First-principles data

formula, case, theory, remark, result
Mg solute at the fcc Cu Σ5 (001) twist grain boundary, 1 solute atom per 0.64 nm², PBEsol, the same calculation in r2SCAN missed its lab check, segregation energy from a substitutional site in bulk Cu (negative if bound) (most stable site) -0.50 eV
interfacial Ga at coincident Cu(111)/Ru(0001), "solute coverage 1 atom per 0.72 nm², 13:12 coincidence cell, 16.1° rotation, Ru strained -2.7% and -2.7%", PBEsol, "not checked against measurements; an idealized interface, with no sites tried inside the Ru", segregation energy from a substitutional site in bulk Cu (negative if bound) (most stable site) -0.30 eV
Sn at the Cu(111)/α-Al2O3(0001) coincidence interface with O-terminated α-Al2O3, "substitution at the most open Cu site, coverage one solute per 0.72 nm², 13 and 4 surface cells matched, relative rotation 13.9°, Al2O3 strained -4.2% and -4.2%", r²SCAN, "not checked against measurements; an idealized interface, with no sites tried inside the Al2O3; the host has moments that may be an artifact", segregation energy from a substitutional site in bulk Cu (negative if bound) -0.20 eV
"Mg at the Cu/β-Si3N4 coincidence phase boundary, (111) plane of Cu against (0001) plane of β-Si3N4", "areal solute density 1/0.50 nm⁻², commensurate 9:1 surface cells, θ = 0°, ε(Si3N4) = -0.3%, -0.3%", RPBE, "not checked against measurements; an idealized interface, with no sites tried inside the Si3N4", segregation energy from a substitutional site in bulk Cu (negative if bound) (most stable site) -0.78 eV
chlorine at the coincidence interface joining the (111) face of copper to the tantalum-terminated (0001) face of trigonal Ta2N, "substitution at the most open Cu site, coverage one solute per 0.72 nm², 13 and 9 surface cells matched, relative rotation 13.9°, Ta2N strained -1.2% and -1.2%", r²SCAN, "not checked against measurements; an idealized interface, with no sites tried inside the Ta2N", segregation energy from a substitutional site in bulk Cu (negative if bound) 0.02 eV
Ag at the metal/ceramic-type coincidence boundary joining Cu(111) to the Si-terminated (111) face of 3C-SiC, "substitution at the most open Cu site, coverage one solute per 0.72 nm², 13 and 9 surface cells matched, relative rotation 13.9°, SiC strained -1.4% and -1.4%", r²SCAN, "not checked against measurements; an idealized interface, with no sites tried inside the SiC", segregation energy from a substitutional site in bulk Cu (negative if bound) -0.09 eV
"interfacial Pd in the Cu(111)/N-TaN(0001) coincidence interface (N-terminated TaN, WC structure type)", "substitutional solute on the Cu sublattice at 2.9 Å from the interfacial plane, 0.66 nm² per solute, 4:3 supercell matching, rotation 30°, in-plane strain in TaN of -0.6% and -0.6%", r²SCAN, "not checked against measurements; an idealized interface, with no sites tried inside the TaN", segregation energy from a substitutional site in bulk Cu (negative if bound) 0.08 eV
Bi at the coincidence interface of Cu(111) with Ti-terminated TiN(111), "one solute atom per 0.66 nm², matched at 4:3 surface cells, rotated by 30°, TiN strained by -2.4% and -2.4%", PBEsol, "not checked against measurements; an idealized interface, with no sites tried inside the TiN", segregation energy from a substitutional site in bulk Cu (negative if bound) (most stable site) -0.43 eV
S at the coincidence interface of Cu(111) with Al-terminated wurtzite AlN(0001), "one solute atom per 0.72 nm², matched at 13:9 surface cells, rotated by 13.9°, AlN strained by -2.2% and -2.2%", PBEsol, "not checked against measurements; an idealized interface, with no sites tried inside the AlN", segregation energy from a substitutional site in bulk Cu (negative if bound) (most stable site) -1.12 eV
Au at the coincidence interface of Cu(111) with bcc Ta(110), "one solute atom per 0.78 nm², matched at 14:10 surface cells, rotated by 10.2°, Ta strained by 3.1% and -2.7%", RPBE, "not checked against measurements; an idealized interface, with no sites tried inside the Ta", segregation energy from a substitutional site in bulk Cu (negative if bound) (most stable site) -0.38 eV